First-principles data

the reaction Ru(cymene)(tmm)* → Ru(CH2C(CH)CH2)(cymene)* + H* on Ru(0001) precovered with 3.8 NH per nm² (1.59 nm² cell, cymene: p-cymene, tmm: trimethylenemethane) was studied in optB88-vdW//rev-vdW-DF2 (remark: the same calculation in rev-vdW-DF2 missed its lab check on clean surfaces' barriers; the clean surface's value is doubtful), where its transition-state energy relative to that on the clean surface, both referenced to the gas phase equals 0.74 eV.